Crystal & Space group & Method & Result \\
\hline
Se₂Si & #14 & r2SCAN+D4 & magnetic moment 0.00 Bohr magnetons per atom \\
Pu2Cu17 & R-3m & r2SCAN meta-GGA & computed Eg 0.00 eV \\